First-principles data

| Crystal | Symmetry | System | Method | Remark | Result |
|---|---|---|---|---|---|
| WSi2 (tungsten silicide) | I4/mmm, No. 139 | unsupported (110) film with a thickness of 0.68 nm, made, 3 layers of atoms, upper face decorated with ordered oxygen adatoms (5.6 nm⁻²), J ∥ [1-1-1], T = 300 K | RPBE on rescaled r2SCAN geometries | not checked against measurements | width-normalized ballistic conductance at ΔEF = -0.2 eV 7.19 G₀/nm; width-normalized ballistic conductance at ΔEF = -0.1 eV 7.09 G₀/nm; width-normalized ballistic conductance at ΔEF = +0.1 eV 4.44 G₀/nm; width-normalized ballistic conductance at ΔEF = +0.2 eV 4.15 G₀/nm |
| gaseous AlCl(PH3) | - | name: chloro(phosphine)aluminium | binary-encounter-Bethe (BEB) theory on Hartree-Fock orbitals with an ωB97M-V threshold | not checked against measurements | ⟨σ_ion v⟩ for Maxwellian electrons at kT_e = 2 eV 7e-16 m³/s; ⟨σ_ion v⟩ for Maxwellian electrons at kT_e = 3 eV 4.4e-15 m³/s; ⟨σ_ion v⟩ for Maxwellian electrons at kT_e = 5 eV 2.4e-14 m³/s; ⟨σ_ion v⟩ for Maxwellian electrons at kT_e = 10 eV 1e-13 m³/s |
| freestanding (10-10)-oriented film of wurtzite ZnO (P63mc, 2 cation layers thick) | - | nothing adsorbed on either face | HSE06 on r2SCAN+rVV10 geometries | not checked against measurements; the film left that phase as it relaxed, and what it became depends on the search | surface excess energy per unit area relative to the parent crystal, averaged over both sides 0.909 J/m²; energy relative to bulk wurtzite (P63mc) 476.7 meV per cation; magnitude of the vacuum-level step across the film 0.00 eV |
| reaction Ti(C6H6)* → Ti(cyclo[CCHCHCHCHCH])* + H* on Al-terminated γ-TiAl(110) | - | - | RPBE//rev-vdW-DF2 | this method puts whole depositions too far uphill; may include the slab's own magnetism | ΔrE for separately adsorbed species 0.55 eV |
| monoclinic gallia | - | Co_i | r2SCAN with HSE06 band edges | a lower state may be missing; a further charge may be stable | lowest stable charge state 0.00 e |
| NiAl (nickel monoaluminide) | Pm-3m, No. 221 | iron diffusing by the vacancy mechanism, substitutional on the Al site, paired with V_Al | r2SCAN | - | q_Bader(Fe) at the transition state 0.63 e; magnetic moment of Fe at the transition state 3.32 Bohr magnetons; defect relaxation volume in the saddle-point configuration -0.6 Å^3; d_min(Fe-Ni) at the TS 2.30 Å |
| unsupported (101) slab of rutile TiO2 (space group P42/mnm) containing 6 cation layers | - | 2×1 supercell, 5 HF adsorbed on each surface per 50 Å² cell | r2SCAN+rVV10 | not checked against measurements | bond length averaged over cation layer 1 as counted from each of the two surfaces 1.908 Å; bond length averaged over cation layer 2 as counted from each of the two surfaces 1.952 Å; bond length averaged over cation layer 3 as counted from each of the two surfaces 1.952 Å |
| free-standing Hf0.5Zr0.5O2 slab (parent phase: tetragonal P42/nmc, orientation: (100), cation layers: 8) | - | indexed with a = 3.6 Å, b = 3.6 Å, c = 5.2 Å, alternating Hf/Zr layers, coverage of 3 H2O per 37 Å² surface cell on each side | one-shot HSE06 on r2SCAN+rVV10 orbitals and geometries | the same calculation in r2SCAN+rVV10 missed its lab check; it may have no barrier to the lower form; rough, as the bare film leaves this phase; only metastable | ΔE_ads per H2O vs. the bare slab (exothermic if negative) -1.042 eV |
| amorphous InGaZnO4 | - | O atom (bonded to 1 In and 3 Ga; 2.81 Å from the defect) at an O vacancy holding one H (charge +1; as H on metal; the missing O was bonded to 1 In, 1 Ga and 1 Zn; nearest metals Ga at 2.0 Å, In at 2.3 Å, Zn at 2.5 Å, Ga at 2.8 Å and Ga at 3.2 Å) | r2SCAN | such values missed their lab check; a learned potential made the glass | ¹⁷O quadrupole coupling C_Q (eQV_zz/h) 2.89 MHz; ηQ 0.49 |
| methylated amorphous SiO2 (a model of SiOCH), with 2.8 Si-CH3 and 1.4 OH per nm² | - | inhibitor layer of (3-aminopropyl)triethoxysilane (bound by APTES + H* → SiC7H18NO2* + C2H6O), 1.45 nm² cell | ωB97M-V//r2SCAN+rVV10 | r2SCAN+rVV10 missed its lab check on layers' densities and losses; another form might fill its gaps; one patch of a glass that a learned potential made; the slab may have a lower form; this layer may not form | saturated surface coverage, with filling stopped when sites run out or the energy gain per further molecule is more than 0.6 eV below that of the first 0.7 molecules per nm² |
| Hg | P6/mmm | r2SCAN structure | LAK + Boltzmann transport with a constant mean free path | the same calculation in r2SCAN missed its lab check; the lattice has imaginary phonons at 295 K in one or more functionals | single-band carrier concentration at 295 K from the absolute value of the mean RH 0.491 ×10²² cm⁻³; Hall-effect mobility at 295 K per nm of carrier mean free path 3.44 cm² V⁻¹ s⁻¹ |
| pair of neutral Fe and Mo atoms in vacuum | - | different orbitals for different spins, lowest state found | scalar-relativistic r2SCAN | - | ⟨S²⟩ value at R = 2 Å 3.95 |
| pristine surface of amorphous Al2O3 | - | surface Al atom (bonded to 3 O; 0.5 Å below the surface's top heavy atom) | PBEsol ΔSCF on r2SCAN+rVV10 geometries | one small patch, and a learned potential made the glass; its calibration, in a metal, may not carry over | Al 2p3/2 binding energy (referenced to the vacuum level, calibrated to one measured line) 79.82 eV |
| Rh (metallic rhodium) | Fm-3m, No. 225 | O_i, in equilibrium with O2 at 1 bar, compound phases excluded | PBEsol on rescaled r2SCAN geometries | the same calculation in r2SCAN missed its lab check on heats of solution | log₁₀ ceq (dissolved O atoms per host atom, T = 100 °C) -22.9; log₁₀ ceq (dissolved O atoms per host atom, T = 400 °C) -14.8; log₁₀ ceq (dissolved O atoms per host atom, T = 800 °C) -11.0 |
| gas-phase dissociative ionization e⁻ + ScCl3(NHMe2) → ScCl2(NHMe2)⁺ + Cl + 2 e⁻ | - | - | r2SCAN-D4//ωB97X-D3(BJ) | not checked against measurements | thermochemical threshold Eth(0 K) 11.31 eV |
| gaseous OsS3⁻ | - | doublet, anion of: osmium trisulfide | r2SCAN-D4//ωB97X-D3(BJ) | - | ΔEel(doublet → quartet) 0.57 eV |
| amorphous Si3N4 slab bearing 4.3 NH2 and 4.3 NH per square nanometer of surface | - | etch step (*N)2(*NH)SiF + HF(g) + H2O(g) → (*N)(*NH)SiF2 + *NH + H2O(g) (HF breaking the Si-N back bond (to *N), with H2O as the proton's relay), fourfold-coordinated Si, initially 1.61 Å from F and 1.70/1.78/1.82 Å from its N neighbors, 1.78 Å bond dissociates, 1.16 nm² simulation cell | HSE06-D3(BJ)//r2SCAN+rVV10 | its edge-sharing tetrahedra may be unusually reactive; one patch of a glass that a learned potential made; one site of one small amorphous model; the surface is metastable, as it has a lower form | calculated electronic band gap of the thin slab model at the end of the step, including surface states, with any evolved gas removed 4.55 eV; E_HOMO − E_vac of the slab (after the step, any gaseous product desorbed) -5.39 eV; lowest unoccupied energy level of the slab relative to vacuum after the reaction step and removal of any gaseous product -0.85 eV |
| AlN in the flat-layer P6_3/mmc-type hexagonal structure (planarity imposed), 33.3% of cation sites occupied by Lu | - | epitaxially strained to the (0001) plane of the wurtzite phase at +3% biaxial strain, single Al32Lu16N48 SQS | r2SCAN+rVV10 | not checked against measurements | ΔE vs. wurtzite film 155.0 meV per formula unit |
| In-Ga-Zn oxide (amorphous, 2:2:1 metal atomic ratio) | - | Ga atom (bonded to 5 O at 1.88 to 2.02 Å), non-defective cell, melt-quench realization 5 | LAK on r2SCAN geometries | such values missed their lab check; a learned potential made the glass | ⁷¹Ga quadrupolar coupling constant C_Q -10.8 MHz |
| zinc-blende aluminium phosphide | F-43m, No. 216 | Sn_Al, defect charge of +1 | PBEsol (partly with r2SCAN force constants) + T-matrix | not checked against measurements; the defect's scattering is probably a little low; a weak resonance can come from the cell's size | frequency of resonant phonon scattering 2.4 THz |
| bare TiN(100) surface | - | surface N atom (bonded to 5 Ti, and to Hf of the adsorbate; level with the adsorbate-free surface's top heavy atom) beside intact adsorbed HfF4, adsorbed at an areal density of 0.86/nm² | RPBE ΔSCF on r2SCAN+rVV10 geometries | its lab check passed, but had no case like this | N 1s BE (vs. EF, one-point calibration to experiment) 397.68 eV; N 1s binding energy shift relative to the substrate peak 0.46 eV |
| antipolar Pbca-Hf0.5Zr0.5O2 with 6.25% of the host cations replaced by gallium and 1.56% of the oxygen sites left vacant to compensate | - | lattice-matched to the polar phase's (001) plane under +1% biaxial strain, own minimum-energy orientation, cation disorder from a single Hf15Zr15Ga2O63 SQS | r2SCAN+rVV10 | - | average volume per cation 33.38 Å^3; mean biaxial stress (tension positive) 3.5 GPa |
| gas-phase dissociative electron attachment e⁻ + TiCl4(NCMe) → TiCl3(NCMe) + Cl⁻ | - | NCMe: acetonitrile | B2GP-PLYP-D3(BJ)//ωB97X-D3(BJ) | not checked against measurements | thermochemical threshold Eth(0 K) -0.19 eV |
| Ag_Ti substitutional defect in amorphous TiN | - | sample mean, one value per site | PBEsol on r2SCAN geometries | not checked against measurements; a learned potential made the glass; only 1 site gave a value; sites were chosen for an easy hop of the host's atom | migration energy for exchange with a neighbouring Ti vacancy 0.57 eV; vacancy-hop activation energy relative to Ti self-diffusion (migration barrier difference minus binding energy) -0.31 eV |
| an isolated pair of neutral Ti and Kr atoms | - | lowest electronic state found | scalar-relativistic r2SCAN | - | ε_HOMO(R = 0.25 Å) -1.91 eV; ε_HOMO(R = 0.3 Å) -2.82 eV; ε_HOMO(R = 0.35 Å) -3.18 eV; ε_HOMO(R = 0.4 Å) -3.88 eV; ε_HOMO(R = 0.45 Å) -3.82 eV; ε_HOMO(R = 0.5 Å) -3.74 eV |
| polar orthorhombic (Pca21) ZrO2 with Pb on 3.12% of the cation sites and compensating vacancies on 1.56% of the O sites | - | zero external stress, single Zr31PbO63 SQS cell, lowest-lying free (unconstrained) switching path found, 32-f.u. cell | r2SCAN+rVV10 | not checked against measurements | ferroelectric switching energy barrier 39.9 meV per formula unit |
| rutile TiO2 with 1 Ti replaced by Hf in a supercell of 8 formula units | - | film orientation: (001), biaxial strain: +2%, SG: C2, axes: ideal rutile cell, a ≤ b | LDA | not checked against measurements; functionals disagree on how polar it is; undoped rutile TiO2 comes out much too soft; includes local shifts around the defects | average polar displacement of Ti along a 0.015 Å; average b-axis polar displacement of titanium atoms 0.015 Å; average c-axis polar displacement of titanium atoms 0.000 Å |
| gas-phase reaction W(OEt)5 → W(OH)(OEt)4 + C2H4 | - | - | ωB97M-V | not checked against measurements | ΔH‡ (298 K), one step 234.1 kJ/mol; ΔG‡ (298 K, 1 bar), one step 236 kJ/mol; ΔG‡ (500 K, 1 bar), one step 236 kJ/mol; ΔG‡ (700 K, 1 bar), one step 236 kJ/mol; Δ‡S (one step, 298 K, 1 bar) -6 J/(mol K) |
| a Si dangling bond (backed by three Si) near the interface of SiO2 on Si0.75Ge0.25(001) strained to Si | - | 0.8 Å into the Si0.75Ge0.25 from interface 2, total charge 0, reaction: Si• + H2O → Si-OH + H | r2SCAN + harmonic transition-state theory | one path at one site in one model; the bonds that change differ from those named; the released atom ends up bonded, not free; the reactants have a lower arrangement; only H's modes are counted; no tunnelling; not checked against measurements | hydrogen/deuterium rate ratio of the forward reaction at 125 °C 6.1; hydrogen/deuterium rate ratio of the forward reaction at 400 °C 3.0 |
| 2V_Se (adjacent, same sublayer) in free-standing monolayer 1T-SnSe2 | - | - | dielectric-dependent range-separated hybrid r2SCAN | such values missed their lab check | E(0/−) - E_VBM 2.20 eV; E_CBM - E(0/−) 0.16 eV; (0/-1) charge transition level relative to the vacuum level -4.85 eV; E(−/2−) - E_VBM 2.54 eV; E_CBM - E(−/2−) -0.18 eV; (-1/-2) charge transition level relative to the vacuum level -4.50 eV |
| 4H-carborundum | P63mc, No. 186 | Fe_Si, 4H polytype, charge +1, spin 3/2, on the hexagonal site of Si, about C3v symmetry, nucleus: Si with 4 C at 1.87 to 1.91 Å, 3.09 Å from the atom with the most spin, mean of 6 alike | DD-PBE0 on HSE06 geometries | the ground state is unsure; the isotropic part lacks core polarization | Fermi-contact hyperfine coupling a for silicon-29 -8.89 MHz; anisotropic part b of the silicon-29 hyperfine interaction (where A∥ = a + 2b) -0.78 MHz |
| In-Ga-Zn oxide (amorphous, 1:1:4 metal atomic ratio) | - | O atom (bonded to 2 In and 2 Zn at 2.08 to 2.18 Å), non-defective cell, melt-quench realization 2 | HSE06 on r2SCAN geometries | such values missed their lab check; a learned potential made the glass; the sign means little, as η is near 1 | ¹⁷O quadrupole coupling C_Q (eQV_zz/h) -2.30 MHz |